CdTlAsSe (No. 160) by TPSS => formation energy per atom -0.19 eV atom⁻¹
barium copper indium sulfide (BaCu$_2$InS$_4$) (No. 121) by HSE06 => calculated energy gap 0.00 eV
SnC$_2$N$_2$O$_2$ (No. 2) by r²SCAN+rVV10 => mass density 3.196 g/cm³, mean nearest-neighbour (NN) spacing 1.337 Å, unit-cell parameter a 4.143 Å, lattice parameter b 5.321 Å, lattice parameter c 9.694 Å, first-shell ⟨d⟩ at the O site 1.200 Å
PbO$_2$ (lead dioxide) (No. 58), P = 4.5 GPa by r²SCAN => wavenumber of the lowest-lying optical phonon at the Brillouin zone centre (negative if imaginary) 84.48 cm⁻¹
Cd2SnPbPAs3 (P1) by r²SCAN => bulk modulus K 54 GPa
ScNaTe2 (P-421m) by GGA-PBEsol => formation energy per atom -1.04 eV atom⁻¹
Sc$_4$GeSe$_2$P (No. 10) by HSE06 => density of states within about 0.2 eV of the Fermi energy 0.226 states/eV per atom
tin phosphide (Sn$_3$P$_4$) (No. 215) by r²SCAN => bulk modulus K 48 GPa